{"compound": "bare Ta(110) facet", "system": "reaction TiCl3* → TiCl2* + Cl* (further dissociation; following TiCl4 → TiCl3* + Cl*; the grafted Ti is bonded to four Ta of the surface), 1.23 nm² surface cell", "method": "rev-vdW-DF2//r2SCAN+rVV10", "remark": "not checked against measurements", "ΔEr (product at best site found) [eV]": -0.24}
{"compound": "Pt(CH3)(ads) → Pt(ads) + CH3(ads) on Pt(111)", "method": "rev-vdW-DF2", "remark": "this method puts whole depositions too far uphill", "ΔEr (each adsorbed species calculated separately) [eV]": 0.22}
{"compound": "CHC(C)NH2(ads) → CHC(C)NH(ads) + H(ads) on CoSi2(110) with mixed Co/Si termination", "method": "rev-vdW-DF2", "remark": "not checked against measurements", "ΔEr (each adsorbed species calculated separately) [eV]": -0.39}
{"compound": "amorphous InGaZnO4", "system": "reaction Zn-O + HCl → Zn-Cl + H-O of one molecule with one Zn-O bond, lowest found in a search over such bonds", "method": "PBE0-D3(BJ) on r2SCAN+rVV10 geometries", "remark": "the same calculation in r2SCAN+rVV10 missed its lab check on reaction energies; a learned potential made the glass; the search is unsure in glasses with a metal; the attacked bond doesn't fully break", "product-state energy with the free molecule plus empty glass as the zero of energy (negative = more stable) [eV]": -1.13}
{"compound": "dimerized Ge(100)-(2×1) with one terminal Ge-H bond per dimer atom", "system": "etch step (*Ge)GeCl3 → *GeCl + GeCl2(g) (GeCl2 leaving; once the site has reacted with 2 HCl), 1.28 nm² surface cell", "method": "rev-vdW-DF2//r2SCAN+rVV10", "remark": "r2SCAN+rVV10 missed its lab check on desorption; may include the relief of strain in an etched pit", "reaction energy to separated products [eV]": 0.91, "energy required to desorb the volatile reaction product [eV]": 0.61}
{"compound": "Si(100)(2×1)-Cl, one Cl atop each dimer atom", "system": "etch step Cl(g) → Cl (on its neighbour Si), with the surface's C-Si (the named bond) parted (the first reaction of Cl• near the C-Si dimer bond of (*Si)2(*SiCl)CCl; C in place of the reacting Si atom), 1.18 nm² surface cell", "method": "HSE06-D3(BJ)//r2SCAN+rVV10 with a ωB97M-V cluster correction", "remark": "not checked against measurements; its electronic state is in doubt; without the halogen atom's spin-orbit coupling", "energy of reaction, separated reactants to product [eV]": -2.22}
{"compound": "otherwise adsorbate-free InN(10-10) surface", "system": "reaction In(CH3)3(g) + NH2* → NH(In(CH3)2)* + CH4(g) (exchange with a surface group; the two bonds swap partners) at a surface In atom, N-H at a neighbouring site, 1.61 nm² periodic surface cell", "method": "r2SCAN+rVV10", "remark": "not checked against measurements; other bonds change too; the surface rearranged as it relaxed", "E(separated products) − E(separated reactants) [eV]": -1.86, "energy of reaction from isolated reactants to adsorbed products, before any product desorbs [eV]": -2.13, "energy needed to release the adsorbed product into the gas phase [eV]": 0.27}
{"compound": "conversion of the ring species cyclo[CCH(O)CH2CH2CCHCH2CH2]* to cyclo[CCH(O)CH2CH2CCHCHCH2]* with release of H* onto Rh(100)", "method": "RPBE//rev-vdW-DF2", "remark": "not checked against measurements", "ΔEr (each adsorbed species calculated separately) [eV]": -0.44}
{"compound": "reaction Al(N(CH3)2)2(iPr-amd)* → Al(N(CH3)2)(iPr-amd)* + N(CH3)2* on Al/Cu-terminated η2-CuAl(001) (axes b < c < a)", "system": "iPr-amd: N,N'-diisopropylacetamidinate", "method": "optB88-vdW//rev-vdW-DF2", "remark": "this method puts whole depositions too far uphill", "ΔEr (each adsorbed species calculated separately) [eV]": -0.10}
{"compound": "*SiBr3 → *SiBr2 + *Br on Mo5Si3(110) (Si-terminated)", "method": "RPBE//rev-vdW-DF2", "remark": "not checked against measurements", "ΔEr (each adsorbed species calculated separately) [eV]": -1.40}
{"compound": "surface step H2* → 2 H* over Si-terminated TaSi2(10-12) carrying 11.8 Si per nm²", "system": "surface cell area 1.53 nm²", "method": "r2SCAN+rVV10//rev-vdW-DF2", "remark": "not checked against measurements", "ΔEr (each adsorbed species calculated separately) [eV]": -1.33}
{"compound": "dissociation of adsorbed C2H2 into adsorbed CHC and H on Al/Ir-terminated IrAl(110) with 15.6 preadsorbed Al atoms per nm²", "system": "surface cell area 1.02 nm²", "method": "optB88-vdW//rev-vdW-DF2", "remark": "not checked against measurements", "ΔEr (each adsorbed species calculated separately) [eV]": 0.88}
{"compound": "α-AlF3(01-12) plus one AlF3 unit", "system": "ligand transfer F* + B(CH3)3 → CH3* + BF(CH3)2, which hands CH3 to the added Al atom (originally bonded to 5 F), 1.92 nm² surface cell", "method": "HSE06-D3(BJ)//r2SCAN+rVV10", "remark": "not checked against measurements; the product has a lower form", "energy of reaction between the separated reactants and the separated products [eV]": 0.50, "energy of the desorbed gaseous product relative to its adsorbed state [eV]": 0.56}
{"compound": "surface step Al(CH3)2Cl* + ZrCl4* → Al(CH3)2Cl2* + ZrCl3* at the Al-terminated (110) facet of D0_23-type ZrAl3", "method": "rev-vdW-DF2", "remark": "this method puts whole depositions too far uphill", "ΔEr (each adsorbed species calculated separately) [eV]": 0.87}
{"compound": "reaction HfCpN* → Hf(Cp)* + N* on Hf/N-terminated HfN(100)", "method": "r2SCAN+rVV10//rev-vdW-DF2", "remark": "this method puts whole depositions too far uphill", "ΔEr (each adsorbed species calculated separately) [eV]": 2.40}
{"compound": "borosilicate glass with four B to 15 Si (modelled as Si30B8O72)", "system": "reaction Si-O + H2 → Si-H + H-O of one molecule with one Si-O bond, mean over 3 typical bonds", "method": "rev-vdW-DF2 on r2SCAN+rVV10 geometries", "remark": "the same calculation in r2SCAN+rVV10 missed its lab check on reaction energies; the glass is a bond-switching model", "product-state energy with the free molecule plus empty glass as the zero of energy (negative = more stable) [eV]": 1.36}
{"compound": "the reaction HCOOH* → COOH* + H* on Mo(321) precovered with 10.8 F per nm²", "system": "1.11 nm² cell", "method": "rev-vdW-DF2", "remark": "not checked against measurements; the layer rearranges into a higher form than its reference, and a lower one may exist", "ΔEr (each adsorbed species calculated separately) [eV]": -0.05}
{"compound": "amorphous SiOCN network in which 11% of the atoms are hydrogen (simulation cell Si40O40N18C10H14)", "system": "reaction Si-N + HBr → Si-Br + H-N of one molecule with one Si-N bond, reacting bond 1.75 Å, picked for a low TS and a low product, attacked Si CN = 2 O + 2 N, leaving N CN(Si) = 3, angles to the bond 125°/126°", "method": "rev-vdW-DF2 on r2SCAN+rVV10 geometries", "remark": "the same calculation in r2SCAN+rVV10 missed its lab check on reaction energies; the glass is a bond-switching model", "product-state energy with the free molecule plus empty glass as the zero of energy (negative = more stable) [eV]": -0.79}
{"compound": "CH3C(C)CH3(ads) → CH3C(C)CH2(ads) + H(ads) on RuAl(110) with mixed Al/Ru termination", "method": "r2SCAN+rVV10//rev-vdW-DF2", "remark": "not checked against measurements; the slab's lower magnetic state isn't used", "ΔEr (each adsorbed species calculated separately) [eV]": -0.42}
{"compound": "α-Al2O3(0001), hydroxylated, 15.3 bridging OH groups/nm²", "system": "reaction O-H* + HfI4 → O-HfI3* + HI (first ligand exchange), 1.37 nm² surface cell", "method": "RPBE//r2SCAN+rVV10", "remark": "not checked against measurements", "best-site reaction energy including product desorption, from separated reactants to separated products (best of the sites found) [eV]": -0.63}
{"compound": "reaction Ir(hfac)(CO)2* → Ir(CF3C(O)CC(CF3)O)(CO)2* + H* on Ir(100)", "system": "hfac: hexafluoroacetylacetonate", "method": "rev-vdW-DF2", "remark": "this method puts whole depositions too far uphill", "ΔEr (each adsorbed species calculated separately) [eV]": -0.43}
{"compound": "methyl-terminated OSG (SiCOH) with Me/Si = 1.0 (Si22C22O33H66 cell)", "system": "reaction Si-CH3 + CH3OH → Si-OCH3 + CH4 of one molecule with one Si-CH3 bond, one bond chosen for a low TS, 1.84 Å long, coordination 3 O + 1 C at the attacked Si and 3 H + 1 Si at the leaving C, angles to the bond at that C 111°, 111°, 112°", "method": "PBE0-D3(BJ) on r2SCAN+rVV10 geometries", "remark": "the same calculation in r2SCAN+rVV10 missed its lab check on reaction energies; the glass is a bond-switching model", "reaction energy (relative to the gas-phase molecule and pristine glass, by-product in the gas phase, negative if exothermic) [eV]": -1.08}
{"compound": "reaction AlH(CH3)2* → AlH(CH3)* + CH3* on Al/Sc-terminated Al3Sc(111) precovered with 2.5 Me-amd per nm²", "system": "2.03 nm² cell, Me-amd: N,N'-dimethylacetamidinate", "method": "optB88-vdW//rev-vdW-DF2", "remark": "this method puts whole depositions too far uphill", "ΔEr (each adsorbed species calculated separately) [eV]": 0.15}
{"compound": "*CH3C(CH3)N → *CH3CCH3 + *N on Ni2Al3(10-11) (Al-terminated)", "method": "rev-vdW-DF2", "remark": "not checked against measurements", "ΔEr (each adsorbed species calculated separately) [eV]": -0.82}
{"compound": "reaction step from Zn(C2H5)2* and WOF4* to Zn(C2H5)2F* and WOF3* on the W(110) facet", "method": "optB88-vdW//rev-vdW-DF2", "remark": "this method puts whole depositions too far uphill; an adsorbate has partly split", "ΔEr (each adsorbed species calculated separately) [eV]": -0.58}
{"compound": "otherwise bare AlAs(110) surface", "system": "reaction CH3* → CH2* + H* (decomposition of an adsorbed fragment; the group's H moves to a surface Al atom that is two bonds from its site, and its C atom bonds to a surface As atom that is bonded to its site) at two bonded surface atoms (Al-CH3 and As-H), 1.36 nm² supercell", "method": "rev-vdW-DF2//r2SCAN+rVV10", "remark": "not checked against measurements", "ΔE [eV]": 1.22}
{"compound": "surface reaction SiH3CH3(a) → SiH2CH3(a) + H(a) on the Si termination of Mo3Si(110) in the presence of 8.9 preadsorbed Si atoms per nm²", "system": "surface cell area 1.35 nm²", "method": "r2SCAN+rVV10//rev-vdW-DF2", "remark": "not checked against measurements", "ΔEr (each adsorbed species calculated separately) [eV]": -1.19}
{"compound": "dissociation of adsorbed CH3N(CH2)CH2CH2N(CH3)CH3 into adsorbed CH3N(CH3)CH2CH2NCH3 and CH2 on the Al-terminated NiAl(100) surface", "method": "RPBE//rev-vdW-DF2", "remark": "not checked against measurements", "ΔEr (each adsorbed species calculated separately) [eV]": -1.16}
{"compound": "the reaction Al(CH3CH(CH2)CH3)2Cl* → Al(CH3CH(CH2)CH3)Cl* + CH3CH(CH2)CH3* on Al/Cu-terminated θ-CuAl2(101)", "method": "RPBE//rev-vdW-DF2", "remark": "this method puts whole depositions too far uphill", "ΔEr (each adsorbed species calculated separately) [eV]": -0.14}
{"compound": "La2Si2O7 (amorphous)", "system": "reaction La-O + HCl → La-Cl + H-O of one molecule with one La-O bond, single 2.41 Å bond chosen for low ETS, 7 O around the attacked La, 1 Si and 2 La around the leaving O, whose other bonds make 97° and 121° with this one", "method": "PBE0-D3(BJ) on r2SCAN+rVV10 geometries", "remark": "the same calculation in r2SCAN+rVV10 missed its lab check on reaction energies; a learned potential made the glass; other bonds change too; the search is unsure in glasses with a metal; the molecule falls apart with no barrier; the attacked bond doesn't fully break", "product-state energy with the free molecule plus empty glass as the zero of energy (negative = more stable) [eV]": -1.47}
{"compound": "the reaction CH3NH* → CH2NH* + H* on Si-terminated HfSi(210) (axes b < c < a)", "method": "r2SCAN+rVV10//rev-vdW-DF2", "remark": "not checked against measurements", "ΔEr (each adsorbed species calculated separately) [eV]": 0.14}
{"compound": "bare Co(0001) facet", "system": "reaction SiH2* → SiH* + H* (further dissociation; following SiH4 → SiH3* + H* and then SiH3* → SiH2* + H*; the grafted Si is bonded to three Co of the surface), 0.84 nm² surface cell", "method": "r2SCAN+rVV10", "remark": "not checked against measurements", "reaction energy ΔE [eV]": -0.20}